According to ωB97M-V//r2SCAN+rVV10, the reaction Zr* + F* + Al(CH3)3(g) → Zr(CH3)* + AlF(CH3)2(g) at a top Zr atom (originally bonded to 6 F) on amorphous ZrF₄ model (1.39 nm² cell) (remark: not checked against measurements; one site of one small amorphous model) has a ligand uptake energy (negative = exothermic) of 0.43 eV.

According to ωB97M-V//r2SCAN+rVV10, the reaction Al(Me2amd)* + F* + H(Me2amd)(g) → Al(Me2amd)2* + HF(g) (Me2amd = N,N'-dimethylacetamidinate) at a top Al atom (originally bonded to 5 F) on (112̄0)-oriented α-AlF₃ (1.39 nm² cell) (remark: not checked against measurements) has a ligand uptake energy (negative = exothermic) of -0.48 eV.

According to ωB97M-V//r2SCAN+rVV10, the reaction Al(HCOO)2* + F* + HCOOH(g) → Al(HCOO)3* + HF(g) at a top Al atom (originally bonded to 3 O and 3 F) on α-Al₂O₃(0001) slab with a fluorinated surface holding 15.3 F per nm² (1.37 nm² cell) (remark: not checked against measurements) has a ligand uptake energy (negative = exothermic) of 0.09 eV.

At the HSE06-D3(BJ)//r2SCAN+rVV10 level, the reaction Zn* + F* + C2H6(g) → Zn(C2H5)* + HF(g) at a top Zn atom (originally bonded to 4 F and 1 O) on fluorinated wz-ZnO(101̄0), 11.9 F nm⁻² (1.34 nm² cell) (remark: not checked against measurements; the surface is metastable, as it has a lower form) shows a ligand uptake energy (negative = exothermic) of 1.50 eV.

According to ωB97M-V//r2SCAN+rVV10, the reaction Hf(NMe3)* + NMe3(g) → Hf(NMe3)2* at a top Hf atom (originally bonded to 4 O and 3 Cl) on chlorinated m-HfO₂(1̄11) with 9.2 Cl/nm² (1.31 nm² cell) (remark: not checked against measurements; a state may be metastable; includes the strain of a crowded layer; may include a rearrangement of the surface) has a ligand uptake energy (negative = exothermic) of -0.73 eV.

At the rev-vdW-DF2//r2SCAN+rVV10 level, the reaction Hf(acac)2* + F* + Hacac(g) → Hf(acac)3* + HF(g) at the added Hf atom (originally bonded to 6 F) on HfF₄(100) plus one HfF₄ unit (1.52 nm² cell) (remark: not checked against measurements; a state may be metastable; crowded by its periodic images) shows a ligand uptake energy (negative = exothermic) of -0.09 eV.

According to ωB97M-V//r2SCAN+rVV10, the reaction Hf(acac)2* + F* + Sn(acac)2(g) → Hf(acac)3* + SnF(acac)(g) at a top Hf atom (originally bonded to already come out onto the surface, 6.3 Å from its site, and has 6 F) on fluorinated m-HfO₂(1̄11) with 18.3 F/nm² (in a rebuilt form of the surface, 1.31 nm² cell) (remark: not checked against measurements; crowded by its periodic images; the surface has many rebuilt forms, and lower ones may exist; the surface is metastable, as it has a lower form) has a ligand uptake energy (negative = exothermic) of -0.42 eV.